Computed values

| Crystal | Space group | Case | Functional | Remark | Result |
|---|---|---|---|---|---|
| Ba7W4O19 | C2/m, no. 12 | - | HSE06 | - | theoretical band gap E_g 4.32 eV |
| MgCd2S3 | Cmc21 | temperature: 300, grain: 20, mass of: Mg, mass: 112.4 | Boltzmann equation in r²SCAN, with Mg's mass set to 112.4 | - | average lattice thermal conductivity at 300 K (BTE, r2SCAN) with the atomic mass of one element changed 11.80 W/(m K); r2SCAN Boltzmann-transport lattice thermal conductivity κ_l along the best-conducting direction at 300 K after mass substitution on one element 12.68 W/(m K); smallest principal component of the lattice thermal conductivity tensor at 300 K from the Boltzmann transport equation with r²SCAN and a modified mass for one element 11.01 W/(m K); lattice thermal conductivity anisotropy κ_max/κ_min at 300 K with one element's mass changed (BTE, r2SCAN) 1.15; orientationally averaged lattice thermal conductivity κ_l at 300 K with monoisotopic elements and mass substitution on one species (Peierls–Boltzmann equation, r2SCAN) 12.49 W/(m K); mean relative phonon linewidth at 300 K (BTE, r2SCAN, one element's mass changed) 0.65 % |
| 2H-WTe2 | P63/mmc | - | rev-vdW-DF2 | - | atomic volume 25.5 Å3/atom |
| Ta4FeGe | P4/mcc, no. 124 | - | r²SCAN | - | ΔE_f -0.20 eV per atom |
| Mn2SiB2 | Cmmm, no. 65 | - | r²SCAN | - | bulk modulus 176 GPa |
| VOF2 | Cc, no. 9 | - | Boltzmann equation in the hybrid HSE06 | without scattering by spins | lattice thermal conductivity anisotropy κ_max/κ_min at 300 K (HSE06) 1.52; lowest principal lattice thermal conductivity κ_lat at T = 300 K with the HSE06 hybrid functional 5.05 W/(m K); HSE06-BTE ⟨κ_l⟩ at 300 K 6.37 W/(m K) |
| CuHg2AlSe4 | I-4 | - | r²SCAN+rVV10 | - | bulk modulus 63 GPa |
| HfSb | Cmcm, no. 63 | - | vdW-DF3-opt2 | - | atomic volume 22.7 Å3/atom |